| Crystal | Functional | Remark | Result |
|---|---|---|---|
| La₂O₃(0001) (P3̄m1) contacted by Ti₃O(0001) (P3̄1c) | r2SCAN+rVV10 with HSE06 band edges | this method failed a lab check: a barrier's change between two metals on one substrate | Ec − EF at the interface 0.920 eV; EF − Ev at the interface 4.35 eV |
| RbNdS₂(101̄4) (R3̄m) contacted by Na(110) (Im3̄m) | r2SCAN+rVV10 with HSE06 band edges | this method failed a lab check: a barrier's change between two metals on one substrate; 4f levels left out | Ec − EF at the interface 0.197 eV; EF − Ev at the interface 2.88 eV |
| GdGaO₃(100) (Pnma) contacted by CoSi₂(110) (Fm3̄m) | r2SCAN+rVV10 with HSE06 band edges | this method failed a lab check: a barrier's change between two metals on one substrate; 4f levels left out | Ec − EF at the interface 1.47 eV; EF − Ev at the interface 4.35 eV |
| Fm-3m TiN(100) on Ima2 Ba2In2O5(100) | r2SCAN+rVV10 with HSE06 band edges | this method failed a lab check: a barrier's change between two metals on one substrate | Ec − EF at the interface 1.67 eV; EF − Ev at the interface 0.506 eV |
| CuZn(110) deposited on SnO2-terminated BaSnO₃(001) | r2SCAN+rVV10 with HSE06 band edges | - | Ec − EF at the interface 0.00409 eV |
| RbHgF₃(110) (Pm3̄m) contacted by Pt(110) (Fm3̄m), fit 2 | r2SCAN+rVV10 with HSE06 band edges | this method failed a lab check: a barrier's change between two metals on one substrate | Ec − EF at the interface 0.764 eV; EF − Ev at the interface 1.46 eV |
| Fm-3m Pt(100) on Pca21 Bi2MoO6(110) | r2SCAN+rVV10 with HSE06 band edges | this method failed a lab check: a barrier's change between two metals on one substrate | Ec − EF at the interface 0.814 eV; EF − Ev at the interface 2.23 eV |
| ThCu₂P₂(0001) (P3̄m1) contacted by PtSn₂(111) (Fm3̄m) | r2SCAN+rVV10 with HSE06 band edges | this method failed a lab check: a barrier's change between two metals on one substrate | Ec − EF at the interface 0.0490 eV; EF − Ev at the interface 0.300 eV |